Simulation summary

crystal  system  method  shortest I–Cl bond length (central atom to ligand) [angstrom]  longest centre–ligand distance r_max(I–Cl) [angstrom]  minimum bond angle θ(Cl–I–Cl) [deg]  largest angle subtended at I by two Cl atoms [deg]
gaseous ICl3  name: iodine trichloride  ωB97X-D3(BJ)  2.283  2.419  88  177